{"compound": "wurtzite AlN", "space_group": "P63mc", "system": "Hg on Al's site, charge +1, spin 1, about Cs symmetry, nucleus: Al with 4 N at 1.88 to 1.90 Å, 1.9 Å from the atom with the most spin, mean of 2 alike", "method": "HSE06", "remark": "the isotropic part lacks core polarization", "aluminum-27 A-tensor principal value closest to zero [MHz]": -9.23, "aluminum-27 A-tensor principal value ranked second by magnitude [MHz]": -10.3, "principal ²⁷Al hyperfine coupling of largest magnitude [MHz]": -10.3}